Task: estimate the DFT-PBEsol result for C3Ge5Si8 (Cm) ((001) plane strained biaxially by +2.4%) (remark: doubtful).
Answer: elastic strain energy 7.941 meV atom⁻¹

Task: estimate the PET-OMAD-S (machine-learned potential) result for BiO2Y2 (I4/mmm) ((001) plane strained biaxially by +0.75%).
Answer: elastic strain energy 1.319 meV atom⁻¹ and average in-plane stress (tensile positive) 1.409 GPa

Q: What does DFT-PBE give for O4SiTi (P2) ((001) plane strained biaxially by +2.4%)?
A: The elastic strain energy is 4.257 meV atom⁻¹ and the average in-plane stress (tensile positive) is 2.256 GPa.

Task: estimate the rigid-ion Morse (force field) result for Cu2O (Pn-3m) (+1.2% biaxial strain in the (111) plane).
Answer: elastic strain energy 1.219 meV atom⁻¹ and average in-plane stress (tensile positive) 1.316 GPa

Task: estimate the PET-OMat-S (machine-learned potential) result for BaCaCd4Sb4 (P2/m) (+4.5% axial strain in the [010] direction).
Answer: elastic strain energy 9.413 meV atom⁻¹ and uniaxial tensile stress (negative in compression) 2.108 GPa

Q: What does DFT-PBEsol give for Y2Si2O7 (P21/m) (-1% uniaxial strain along [100])?
A: The elastic strain energy is 0.446 meV atom⁻¹ and the uniaxial tensile stress (negative in compression) is -1.062 GPa.

Task: estimate the PET-OMat-S (machine-learned potential) result for Co2Ni2Cu (R-3m) (-1.5% biaxial strain in the (0001) plane).
Answer: elastic strain energy 6.721 meV atom⁻¹ and average in-plane stress (tensile positive) -6.767 GPa

Task: estimate the DFT-PBEsol result for GeMnO3 ilmenite (-3.6% strain along [0001], no Poisson relaxation).
Answer: elastic strain energy 10.83 meV atom⁻¹ and uniaxial tensile stress (negative in compression) -9.382 GPa

Q: What does GFN1-xTB (tight binding) give for ordered Sn0.25Si0.75 (P3m1) (biaxially strained by +1.6% in the (0001) plane, cell otherwise fixed)?
A: The elastic strain energy is 5.825 meV atom⁻¹ and the average in-plane stress (tensile positive) is 2.366 GPa.

Task: estimate the Buckingham (force field) result for TiO2 (P3221) (+1.6% uniaxial strain along [1-100], other dimensions held).
Answer: elastic strain energy 1.520 meV atom⁻¹ and uniaxial tensile stress (negative in compression) 1.423 GPa

Q: What does PET-OMAD-S (machine-learned potential) give for PbSZr (P4/nmm) ((001) plane strained biaxially by -1.5%)?
A: The elastic strain energy is 6.764 meV atom⁻¹ and the average in-plane stress (tensile positive) is -3.574 GPa.

Q: What does rev-vdW-DF2 give for hexagonal GeSb4Te7 (P-3m1) (under +2.25% shear between [11-20] and [0001])?
A: The elastic strain energy is 1.656 meV atom⁻¹ and the σ_shear is 0.738 GPa.